Simulation summary

tetragonal Hf4N2O5 (I4cm, #108) / r2SCAN+D3(BJ)-ATM / calculated smallest direct gap: 3.323 eV
rhombohedral AlB6As7 (R3, #146) / PBEsol / calculated smallest direct gap: 2.120 eV
GaAlSe2 (P-6m2), on the lattice of GaAlTe2 / vdW-DF-C09 / calculated smallest direct gap: 0.207 eV
Zn6Hg2S6TeSe (Imm2), +1.6% biaxial strain in the (001) plane / revPBE0 / calculated smallest direct gap: 2.418 eV
Na2LaYS4 (P2/m), on the lattice of Na2LaYSe4 / HSE06 / calculated smallest direct gap: 3.604 eV
tetragonal Ba2AgLiTe2F2 (P-4m2, #115), +6.75% shear deformation between [001] and [100] / PBEsol / calculated smallest direct gap: 1.978 eV
LiAgIn2Se4 (I-4), -1% biaxial strain in the (100) plane / PBE0 / calculated smallest direct gap: 2.436 eV
tetragonal Rb2I3BrF2 (I4mm, #107), keeping the Cs2I3BrF2 lattice / r2SCAN+D3(BJ) / calculated smallest direct gap: 1.688 eV